According to HSE, a (11$\bar{2}$0) slab of Br$_6$Hg$_2$NaRb [R$\bar{3}$, No. 148] (7.1-Å-thick slab) (remark: doubtful: the cells may differ in a second way, such as a distortion that only some of them made, so their differences needn't come from the stated change) has a CBM depth below vacuum of 3.7 eV. According to r2SCAN+D3(BJ)-ATM, Mg$_2$Se$_5$Zn$_3$ [I$\bar{4}$m2, No. 119] has a conduction-band effective mass of 0.16 m0. At the HSE12s level, a (0001) slab of Ir$_3$Sc$_4$ [R$\bar{3}$m, No. 166] (14.6-Å-thick slab) (remark: doubtful: it includes the strain energy of another functional's geometry) shows a surface energy per unit area of 1.1 J/m^2. At the PET-OMat-S+D3(BJ) (machine-learned potential) level, the point defect $\mathrm{Li_{i}}^{×}$ in AgCl$_6$Na [P$\bar{1}$, No. 2] (relative to the pure elements, supercell of 32 atoms) shows a defect formation enthalpy ΔH$_f$ of -3.4 eV. At the vdW-DF3-opt1 level, a (11$\bar{2}$0) slab of C$_2$In$_2$TaTi$_3$ [P3m1, No. 156] (6.2-Å-thick slab) (remark: doubtful: it includes the strain energy of another functional's geometry) shows a surface energy per unit area of 2.5 J/m^2. At the r2SCAN+rVV10 level, MnFe4Ni5 [P4/m] shows a magnetic moment per atom of 1.9 μB/atom. According to MS1, GeS$_4$Sn [I$\bar{4}$, No. 82] has a formation energy per atom of -0.4 eV per atom. According to r²SCAN, a (100) slab of Ac$_2$CsF$_7$ [Cmmm, No. 65] (11.6-Å-thick slab) has an ionisation energy of 7.8 eV.